First-principles data

Compound; Space group; Method; Electron effective mass m* [m_0]
Rb4H3I; Pm-3m, no. 221; DFT-r2SCAN; 0.55
RbKAuBi; Ama2, no. 40; DFT-r2SCAN; 0.25